{"compound": "(10-10) face of beta-Si3N4 bearing 4.5 NH2 and 4.5 NH species per square nanometre", "system": "surface Si atom (bonded to 3 N, and to O of the adsorbate; 1.3 Å below the adsorbate-free surface's top heavy atom) beside adsorbed atomic O, surface concentration Γ = 0.76 nm⁻²", "method": "r2SCAN+rVV10", "remark": "at best metastable, as a reacted form is lower; a bond of the surface opens", "minimum Si–N bond length [Å]": 1.71, "longest Si–N bond length [Å]": 1.73, "surface–adsorbate Si–O bond length [Å]": 1.68}
{"compound": "hexagonal titanium", "space_group": "No. 194", "system": "Be on Ti's site at the I2 stacking fault on (0001)", "method": "RPBE on r2SCAN geometries", "remark": "not checked against measurements", "segregation energy at the site closest to the fault plane (negative = bound) [eV]": -0.080, "minimum segregation energy among sites near the fault, negative if attractive [eV]": -0.086}
{"compound": "clean NiSi(010) surface (indexed in Pnma with b as the shortest axis)", "system": "Si atom (bonded to 2 H, and to 2 Ni and Si of the surface) of intact adsorbed SiH2, surface concentration Γ = 0.89 nm⁻²", "method": "RPBE ΔSCF on r2SCAN+rVV10 geometries", "remark": "its lab check passed, but had no case like this; the thin slab distorts; the surface is metastable, as it has a lower form; at best metastable, as a reacted form is lower; a bond of the surface opens", "binding energy of the Si 2p3/2 photoemission line (zero at the Fermi level, calibrated using one measured line) [eV]": 99.36, "ΔBE(Si 2p3/2) vs. the substrate peak [eV]": -0.31}
{"compound": "the gas-phase ligand exchange Ni(acac)2 + SiH(CH3)3 → NiH(acac) + Si(CH3)3(OC(CH3)(CHC(CH3)(O)))", "system": "acac: acetylacetonate", "method": "ωB97M-V//ωB97X-D3(BJ)", "ratio of the Eckart tunneling-corrected to the uncorrected rate constant for the highest TS at 100 °C": 1, "ratio of the Eckart tunneling-corrected to the uncorrected rate constant for the highest TS at 200 °C": 1, "ratio of the Eckart tunneling-corrected to the uncorrected rate constant for the highest TS at 300 °C": 1, "ratio of the Eckart tunneling-corrected to the uncorrected rate constant for the highest TS at 400 °C": 1}
{"compound": "isolated Pt adatom on H-terminated Ge(100)-(2×1) (one H per dimer atom)", "method": "rev-vdW-DF2", "remark": "the same calculation in r2SCAN+rVV10 missed its lab check on barriers; a lower site was missed; a lower route may have been missed; a lower site may have been missed; the adatom is metastable, as it's lower once it enters or rearranges the surface; it may sink or react before it hops; it has partly or wholly broken a bond of the surface", "Ed (hopping, easiest direction) [eV]": 0.415}
{"compound": "gas-phase dissociative electron attachment e⁻ + TiEt4 → TiEt3⁻ (rearranged) + C2H5", "method": "PBE0-D3(BJ)//ωB97X-D3(BJ)", "remark": "not checked against measurements; a ground state's spin is unsure", "thermodynamic threshold energy at 0 K [eV]": 2.06}
{"compound": "post-reaction complex for the gas-phase ligand metathesis WOCl4 + Ga(CH3)3 → WO(CH3)Cl3 + Ga(CH3)2Cl", "system": "singlet state", "method": "ωB97X-D3(BJ)", "Ga–Cl distance (bond formed in the reaction) [Å]": 2.32, "bond order (Mayer) of the Ga–Cl bond formed on going from reactants to products": 0.58}
{"compound": "Sn diffusion in the Rh bulk", "method": "RPBE", "remark": "the same calculation in r2SCAN missed its lab check", "Em of the substitutional Sn–Rh vacancy pair [eV]": 1.77}
{"compound": "gaseous GaCl2(NSi2H6)", "system": "name: dichloro(disilylamido)gallium", "method": "G0W0@ωB97X-D3(BJ)//ωB97X-D3(BJ)", "ionisation energy of occupied level 1, counted from the highest, degenerate levels grouped [eV]": 10.5}
{"compound": "the reaction Mo(CH2CHCH2)Cp(CO)2* + O* → Mo(CH2CHCH2)Cp(CO)* + CO2* on Mo(110) precovered with 4.6 O per nm²", "system": "1.75 nm² cell", "method": "optB88-vdW//rev-vdW-DF2", "remark": "the same calculation in rev-vdW-DF2 missed its lab check on clean surfaces' barriers; the barrier may be too high, as the path starts above the reactants' lowest state; the clean surface's cell may differ in width", "ETS(covered) − ETS(clean), both relative to the gas phase [eV]": 1.34}
{"compound": "cubic gallium monophosphide", "system": "Ga_P defect, charge 0, spin 1, about C3v symmetry, nucleus: Ga with 3 P at 2.33 to 2.36 Å and 1 Ga at 2.50 Å, 2.5 Å from the atom with the most spin, mean of 3 alike", "method": "DD-PBE0 on HSE06 geometries", "remark": "the ground state is unsure; the isotropic part lacks core polarization", "⁶⁹Ga isotropic hyperfine coupling [MHz]": 168, "axial hyperfine coupling constant b of ⁶⁹Ga (with A∥ = a + 2b) [MHz]": 30.4}
{"compound": "thermal ALD of Pt on Pt(111) from Pt(acac)2, then N2H4", "system": "doses: 10 Pa for 2 s then 100 Pa for 10 s, with 5 s purges, acac: acetylacetonate", "method": "a mean-field microkinetic model on r2SCAN+rVV10//rev-vdW-DF2 (worse than guessing on published processes)", "remark": "this model missed its lab check; the model has no sink for the precursor's carbon, so any that stays limits growth", "lowest deposition temperature within the ALD window, scanned from 50 to 400 °C [°C]": 275}
{"compound": "Al2O3 on 4H-SiC(0001)", "system": "O atom (bonded to 3 Al at 1.74 to 1.92 Å; 2.2 Å from the defect's centre; 5.0 Å into the amorphous Al2O3 from the interface at the Si face (0001) of 4H-SiC) at an O vacancy (charge +2; 5.3 Å into the amorphous Al2O3 from the interface at the C face (000-1) of 4H-SiC) in a stack", "method": "PBEsol ΔSCF on HSE06 geometries", "remark": "atoms' shifts narrowly missed their lab check; one small model of the interface; includes a wider rearrangement of the stack; not converged with the cell's size", "ΔBE(O 1s) vs. the interior mean of defect-free amorphous Al2O3 [eV]": 0.93, "O 1s initial-state shift with respect to the average binding energy in the interior of the amorphous Al2O3 without the defect [eV]": 0.99}
{"compound": "Ni2Si", "space_group": "Pnma", "system": "Ar trapped at a vacancy of Si, Ar next to 10 Ni and 2 Si", "method": "r²SCAN", "energy quantum of the softest of the three localised argon vibrations with the host held fixed [meV]": 24, "energy quantum of the second-highest of the three localised argon vibrations with the host held fixed [meV]": 25, "highest Ar vibrational frequency ħω in the rigid-lattice approximation [meV]": 27}
{"compound": "monoclinic (P21/c) Hf0.5Zr0.5O2 with Ga on 6.25% of the cation sites and P on 6.25% of the cation sites", "system": "stress-free, one quasi-random Hf14Zr14Ga2P2O64 cell", "method": "r²SCAN", "remark": "not checked against measurements", "orientationally averaged ε∞": 4.52}
{"compound": "amorphous InGaZn4O7 capped with amorphous HfO2", "system": "Ga atom (bonded to 3 O at 1.81 to 1.84 Å and 1 N at 1.91 Å; bonded to the added N; 4.9 Å into the amorphous InGaZn4O7 from the interface) at N on O's site with added H (charge 0; 6.8 Å into the amorphous InGaZn4O7 from the interface) in a stack", "method": "HSE06 ΔSCF", "remark": "atoms' shifts narrowly missed their lab check; one small model of the interface", "ΔBE(Ga 2p) vs. the interior mean of defect-free amorphous InGaZn4O7 [eV]": -0.58}
{"compound": "α-Al2O3", "space_group": "R-3c", "system": "Hf on Al's site next to interstitial O, charge +2, C1 symmetry, local vibrational mode: the only one, mainly a stretch of O-O", "method": "r²SCAN", "remark": "its lab check passed, but had no case like this", "ν_harm(¹⁸O) − ν_harm(¹⁶O) for isotopic substitution of the defect O [cm-1]": -27.3, "change in harmonic vibrational wavenumber when one ¹⁶O located 1.38 Å from the defect's oxygen is replaced by ¹⁸O [cm-1]": -26.5}
{"compound": "cubic gold", "space_group": "No. 225", "system": "W diffusing by the vacancy mechanism, Au-site substitutional–vacancy pair, vacancy also on the Au site", "method": "optB86b-vdW on r2SCAN geometries", "remark": "not checked against measurements", "migration energy for three-dimensional diffusion [eV]": 1.71, "E_saddle,max (solute hops) − E_min (solute–vacancy pair) [eV]": 1.71, "vacancy–solute binding energy, positive for attraction [eV]": 0.05}
{"compound": "bare Cu(111)", "system": "surface Cu atom (bonded to 9 Cu, and to N of the adsorbate; 0.2 Å above the adsorbate-free surface's top heavy atom) beside intact adsorbed Ge(NMe2)4, coverage 1.14 per nm²", "method": "r2SCAN on r2SCAN+rVV10 geometries", "ground-state q_Bader(Cu) [e]": 0.13, "Bader charge on Cu in the core-hole state, including the charge of the hole [e]": 0.62}
{"compound": "wurtzite-structure GaN containing 8.33 at.% magnesium and 8.33 at.% silicon relative to total cations", "system": "(0001) thin film, 0% epitaxial strain, one Ga40Mg4Si4N48 SQS supercell, lowest unconstrained path found for ferroelectric switching of 48 f.u.", "method": "r²SCAN", "remark": "not checked against measurements", "energy barrier for polarization reversal [meV per formula unit]": 101.8}
{"compound": "transition state of neutral hydrolysis of the Al-N bond in AlF2(H2O)-NHAl(OH)2(H2O) (AlN cluster) in aqueous solution", "system": "3 further explicit waters, in pure water, hydrolysis; at this point: Al-N breaks", "method": "ωB97M-V/SMD//B3LYP-D4", "Wiberg bond order between the central Al and the leaving N": 0.10, "IAO-derived charge of the aluminum center [e]": 1.58, "IAO charge q(N) of the leaving atom [e]": -1.07}
{"compound": "SrTiO3 glass", "system": "reaction Sr-O + NH3 → Sr-NH2 + H-O of one molecule with one Sr-O bond, for one 2.41 Å bond chosen for a low-energy transition state, attacked Sr bonded to 7 O, leaving O bonded to 2 Ti and 1 Sr at 106° and 159° to that bond", "method": "rev-vdW-DF2 on r2SCAN+rVV10 geometries", "remark": "barely checked against measurements; a learned potential made the glass; other bonds change too; probably about 0.2 eV too low, to judge by coupled cluster on molecules; the search is unsure in glasses with a metal; the attacked bond doesn't fully break", "energy of the activated complex relative to the free gas and the bare glass [eV]": 0.57}
{"compound": "HfZrO4", "space_group": "Pc", "system": "C on O's site next to Ga on Hf's site, polar orthorhombic phase, Hf and Zr in alternate (001) planes, charge +3, at a 3-fold site of O, C1 symmetry, local vibrational mode: the highest of 4", "method": "r²SCAN", "remark": "its lab check passed, but had no case like this; the structure may be metastable in r2SCAN", "harmonic wavenumber [cm-1]": 1135, "harmonic wavenumber ν̃ with the defect's carbon-12 atom replaced by carbon-13 [cm-1]": 1101}
{"compound": "monoclinic hafnium(IV) oxide", "system": "S_O-Ta_Hf associate, charge 0, spin 1/2, on the O site with 3 Hf at a mean 2.08 Å, about C1 symmetry, nucleus: Hf with 7 O at 2.04 to 2.24 Å, 3.35 Å from the atom with the most spin", "method": "HSE", "remark": "hardly checked against measurements for such a metal; the isotropic part lacks core polarization", "isotropic hyperfine coupling constant of ¹⁷⁷Hf [MHz]": 18.3, "axial part (A∥ − A_iso)/2 of the ¹⁷⁷Hf hyperfine tensor [MHz]": -0.41}